According to a mean-field microkinetic model on optB88-vdW//rev-vdW-DF2 (worse than guessing on published processes), thermal ALD of CuAl2 on Al/Cu-terminated θ-CuAl2(101) from Cu(hfac)(vtms), then Al(CH3)3, then H2 (doses: 10 Pa for 2 s then 100 Pa for 10 s then 100 Pa for 10 s, with 5 s purges, hfac: hexafluoroacetylacetonate, vtms: vinyltrimethylsilane, SiC5H12) (remark: this model missed its lab check; the precursor already loosens a ligand as it lands; the model has no sink for the precursor's carbon, so any that stays limits growth; saturation is unsure, as dense layers rebuild the surface; the cycles deposit an excess of the co-reactant's metal, with solid Al2O3 favoured; not yet steady) has a net Al growth per cycle (400 °C) of 2.8 atoms/nm² and a net Cu growth per cycle (400 °C) of 0.064 atoms/nm². At the level of a mean-field microkinetic model on rev-vdW-DF2 (worse than guessing on published processes), thermal ALD of RhAl on Al/Rh-terminated RhAl(110) using RhCl3 and then Al(CH3)3 (doses: 10 Pa for 2 s then 100 Pa for 10 s, with 5 s purges) (remark: this model missed its lab check; growth from the precursor alone may be false; saturation is unsure, as dense layers rebuild the surface; unlimited, CVD-like growth from an endless supply of gas, off the film's composition, with solid C favoured; growth may be false, as a reactant would probably just condense) shows a net Al growth per cycle (200 °C) of 0.15 atoms/nm². At the level of a mean-field microkinetic model on RPBE//rev-vdW-DF2 (worse than guessing on published processes), thermal ALD of Al3Ti on Al-terminated Al3Ti(110) from Ti(CH3)Cl3, then AlH3(N(CH3)3) (doses: 10 Pa for 2 s then 100 Pa for 10 s, with 5 s purges) (remark: this model missed its lab check; growth from the precursor alone may be false; the model has no sink for the precursor's carbon, so any that stays limits growth; saturation is unsure, as dense layers rebuild the surface; the cycles deposit an excess of the co-reactant's metal, off the film's composition; the co-reactant alone keeps depositing its own metal) shows a net Al growth per cycle (100 °C) of 310000 atoms/nm² and a net Ti growth per cycle (100 °C) of 0.31 atoms/nm². According to a mean-field microkinetic model on RPBE//rev-vdW-DF2 (worse than guessing on published processes), thermal ALD of CuAl on Al/Cu-terminated η2-CuAl(001) (axes b < c < a) from Cu(hfac)(vtms), then Al(N(CH3)2)3, then H2 (doses: 10 Pa for 2 s then 100 Pa for 10 s then 100 Pa for 10 s, with 5 s purges, hfac: hexafluoroacetylacetonate, vtms: vinyltrimethylsilane, SiC5H12) (remark: this model missed its lab check; the precursor already loosens a ligand as it lands; the model has no sink for the precursor's carbon, so any that stays limits growth; saturation is unsure, as dense layers rebuild the surface; no growth of CuAl, with solid Al2O3 favoured; that may be false, as this functional puts deposition too far uphill; the co-reactant alone keeps depositing its own metal) has a net Al growth per cycle (100 °C) of -0.013 atoms/nm², a net Cu growth per cycle (100 °C) of 0.00 atoms/nm², a net Al growth per cycle (200 °C) of 0.00 atoms/nm² and a net Cu growth per cycle (200 °C) of 0.00 atoms/nm². According to a mean-field microkinetic model on r²SCAN+rVV10//rev-vdW-DF2 (worse than guessing on published processes), thermally driven ALD of Ni2Al3 on (10-11)-oriented, Al-terminated Ni2Al3 with the pulse sequence Ni(MeNC(Me)NMe)2 → Al(CH3)3 (doses: 10 Pa for 2 s then 100 Pa for 10 s, with 5 s purges, Me-amd: N,N'-dimethylacetamidinate) (remark: this model missed its lab check; growth from the precursor alone may be false; the precursor already loosens a ligand as it lands; the model has no sink for the precursor's carbon, so any that stays limits growth; saturation is unsure, as dense layers rebuild the surface; no growth of Ni2Al3, with solid C favoured; that may be false, as this functional puts deposition too far uphill; not yet steady) has a net Al growth per cycle (200 °C) of 0.023 atoms/nm² and a net Ni growth per cycle (200 °C) of 0.00 atoms/nm². According to a mean-field microkinetic model on RPBE//rev-vdW-DF2 (worse than guessing on published processes), thermal NiAl ALD with the precursor Ni(CO)4 pulsed before the co-reactant AlH3(N(CH3)3) on aluminum-terminated NiAl(100) (doses: 10 Pa for 2 s then 100 Pa for 10 s, with 5 s purges) (remark: this model missed its lab check; growth from the precursor alone may be false; the model has no sink for the precursor's carbon, so any that stays limits growth; saturation is unsure, as dense layers rebuild the surface; the cycles deposit an excess of the co-reactant's metal, with solid C favoured; the co-reactant alone keeps depositing its own metal) has a net Al growth per cycle (100 °C) of 830 atoms/nm² and a net Ni growth per cycle (100 °C) of 0.035 atoms/nm². At the level of a mean-field microkinetic model on rev-vdW-DF2 (worse than guessing on published processes), thermal ALD of Al3Sc on Al/Sc-terminated Al3Sc(111) from Sc(Me-amd)Cp2, then AlH(CH3)2 (doses: 10 Pa for 2 s then 100 Pa for 10 s, with 5 s purges, Me-amd: N,N'-dimethylacetamidinate) (remark: this model missed its lab check; the model has no sink for the precursor's carbon, so any that stays limits growth; the cycles deposit an excess of the co-reactant's metal, with solid C favoured; the co-reactant alone keeps depositing its own metal) shows a net Al growth per cycle (400 °C) of 600000 atoms/nm² and a net Sc growth per cycle (400 °C) of 0.00 atoms/nm². According to a mean-field microkinetic model on r²SCAN+rVV10//rev-vdW-DF2 (worse than guessing on published processes), thermal ALD of RuAl on Al/Ru-terminated RuAl(110) from Ru(acac)2(CO)2, then Al(C2H5)3 (doses: 10 Pa for 2 s then 100 Pa for 10 s, with 5 s purges, acac: acetylacetonate) (remark: this model missed its lab check; the model has no sink for the precursor's carbon, so any that stays limits growth; the slab's lower magnetic state isn't used; no growth of RuAl, with solid C favoured; that may be false, as this functional puts deposition too far uphill; not yet steady) has a net Al growth per cycle (400 °C) of 0.33 atoms/nm² and a net Ru growth per cycle (400 °C) of 0.00 atoms/nm². According to a mean-field microkinetic model on rev-vdW-DF2 (worse than guessing on published processes), thermal ALD of IrAl on Al/Ir-terminated IrAl(110) from IrF6, then Al(CH3CH(CH2)CH3)3 (doses: 10 Pa for 2 s then 100 Pa for 10 s, with 5 s purges) (remark: this model missed its lab check; saturation is unsure, as dense layers rebuild the surface; no growth of IrAl, with solid AlF3 favoured; that may be false, as this functional puts deposition too far uphill; the co-reactant alone keeps depositing its own metal) has a net Al growth per cycle (300 °C) of 0.00 atoms/nm² and a net Ir growth per cycle (300 °C) of 0.00 atoms/nm².